DFT results

r2SCAN predicts that the copper interstitial (Cuᵢ) in Mg₅Tc₂N₈ (Pm, monoclinic) has a Δμ_tot of the cell upon incorporation of a single Cu atom of 0.99 μ_B.
r2SCAN+rVV10 predicts that the copper interstitial (Cuᵢ) in Li₈PbHg₄Sn₃Te₁₆ (Pm, monoclinic) has a Δμ_tot of the cell upon incorporation of a single Cu atom of 0.00 μ_B.
r2SCAN predicts that the copper interstitial (Cuᵢ) in Mg₅Re₂N₈ (Pm, monoclinic) has a Δμ_tot of the cell upon incorporation of a single Cu atom of 0.98 μ_B.
r2SCAN predicts that the copper interstitial (Cuᵢ) in Li₂BiNbO₆ (R3, rhombohedral) has a Δμ_tot of the cell upon incorporation of a single Cu atom of 1 μ_B.
r2SCAN+rVV10 predicts that the copper interstitial (Cuᵢ) in Li₂HgGeTe₄ (I4̄2m, tetragonal) has a Δμ_tot of the cell upon incorporation of a single Cu atom of 0.00 μ_B.
r2SCAN predicts that the copper interstitial (Cuᵢ) in MoO₃ (I23, cubic) has a Δμ_tot of the cell upon incorporation of a single Cu atom of 0.00 μ_B.